First-principles data

ordered Hf₀.₅Zr₀.₅Se₂ (Cmmm) / PBEsol / energy of formation: -1.2 eV/atom
β-TaNO (P21/c) / SCAN (remark: doubtful: it includes the strain energy of another functional's geometry) / energy of formation: -2.2 eV/atom
ordered IrIn₁.₂₅Ga₀.₇₅ (P4̄3m) / PBEsol / energy of formation: -0.2 eV/atom
Hf₂NbCN₂ (Immm) / PET-MAD-S 1.6 (machine-learned potential) / energy of formation: -1.5 eV/atom
ordered Zr₀.₅Ti₀.₅N (Pmmn) / PET-OMat-S (machine-learned potential) / energy of formation: -1.8 eV/atom
EuCoSn3 (Cmmm) / PBE+U / energy of formation: -0.3 eV/atom
GeSi5 (P3m1) / r2SCAN / energy of formation: 0.0 eV/atom
thorium disilicide (Fm3̄m) / r2SCAN / energy of formation: 0.2 eV/atom; vs experiment: ThSi2 (phase not stated): formation enthalpy -41.6 kcal/mol (298 K)
Ga₃AlN₃Sb (P3m1) / MACE-MPA-0 (machine-learned potential) (remark: doubtful: it relaxed to a cell whose proportions differ from the given one's by over 8%) / energy of formation: -0.3 eV/atom
TiCr₃Al₂C₂ (P3m1) / PBE (remark: doubtful: it includes the strain energy of another functional's geometry) / energy of formation: -0.3 eV/atom
2H-carborundum, started as wurtzite / PBE / energy of formation: -0.3 eV/atom; vs experiment: SiC (β, cubic, F-43m): formation enthalpy -65.3 kJ/mol (298 K)
SnGe3Si2N8 (Pm) / PBE+D3(BJ) (remark: doubtful: it includes the strain energy of another functional's geometry) / energy of formation: -0.3 eV/atom
InMnO₃ (Pnma) / r2SCAN (remark: doubtful: it includes the strain energy of another functional's geometry) / energy of formation: -1.9 eV/atom
filled skutterudite CeFe4P12 (Im-3) / LDA / energy of formation: -0.8 eV/atom
potassium orthomolybdate (Fd3̄m) / PBEsol / energy of formation: -2.1 eV/atom; vs experiment: K2MoO4 (C2/m): formation enthalpy -1498.7 kJ/mol (298 K)
BiAlPAs (Cc) / PBE (remark: doubtful: it includes the strain energy of another functional's geometry) / energy of formation: -0.1 eV/atom